Simulation summary

Task: estimate the r2SCAN meta-GGA result for RhPdAs in P-62m.
Answer: energy of formation -0.48 eV/atom

Task: estimate the r2SCAN meta-GGA result for SSn2Ti6 in P-62m.
Answer: energy of formation -0.66 eV/atom

Q: What does r2SCAN meta-GGA give for O6PdPmSb in P-31c?
A: The energy of formation is -1.88 eV/atom.

Q: What does r2SCAN meta-GGA give for PdCu5Si2 in Immm?
A: The energy of formation is -0.11 eV/atom.

Task: estimate the r2SCAN meta-GGA result for Sc5Zn2Te in I4/mcm.
Answer: energy of formation -0.54 eV/atom

Q: What does r²SCAN+rVV10 give for In7SnBi5 in Cm?
A: The energy of formation is 0.06 eV/atom.

Q: What does r²SCAN+rVV10 give for HfK3La3S8 in R-3m?
A: The energy of formation is -2.11 eV/atom.

Task: estimate the r2SCAN meta-GGA result for InY3 in Pm-3m.
Answer: energy of formation -0.34 eV/atom

Q: What does r²SCAN+rVV10 give for C17H19NO2S in Cc?
A: The energy of formation is -0.16 eV/atom.

Q: What does r2SCAN meta-GGA give for B2Ca3Rh7 in R-3m?
A: The energy of formation is -0.53 eV/atom.

Task: estimate the r2SCAN meta-GGA result for Cu4LaY in Immm.
Answer: energy of formation -0.21 eV/atom

Task: estimate the r²SCAN+rVV10 result for C6H4F2 in P21/c.
Answer: energy of formation -0.36 eV/atom